1. [Ga(C3H7NO2)(OH)(H2O)4]²⁺ complex in water, octahedral, singlet, ligand bound by 1 carboxyl O, protonated at amine N; ligand, in any protonation state: β-alaninate: B3LYP-D4/C-PCM with no outer waters distance from the most positive H to its bonded O atom 0.973 Å, ZPE correction 595.4 kJ mol⁻¹, number of atoms directly bonded to the gallium atom 6
2. FeCl2(H2O)4⁺ (aq), octahedral, spin multiplicity 6: B3LYP-D4/C-PCM with no outer waters distance from the most positive H to its bonded O atom 0.973 Å, ZPE correction 266.9 kJ mol⁻¹, number of atoms directly bonded to the iron atom 6